First-principles data

Si, Al–Zn defect pair (Al_Si–Zn_Si), M_tot = 1 μ_B at q = 0, M_tot = 0 μ_B at q = -1 | HSE06 hybrid DFT (remark: such energies were too low in their lab check) | vertical emission energy for radiative electron capture at charge state 0: 0.87 eV | vertical photoionization energy for electron emission from charge state -1: 0.98 eV | E_em^vert (h⁺ capture, initial q = -1): 0.16 eV | vertical photoionisation energy for hole release from charge state 0: 0.27 eV
elementary step SiH₃CH₃* → SiH₂CH₃* + H* on CoSi₂(111) (Si termination) with PF₃ pre-adsorbed at 1.8 per nm², slab area 1.12 × 10⁻¹⁴ cm² per cell | RPBE//rev-vdW-DF2 | E_a of the reverse step, with the products adsorbed apart as the reference: 1.27 eV | coverage-induced shift of the transition-state energy from its clean-surface value, both relative to the gas phase: 0.15 eV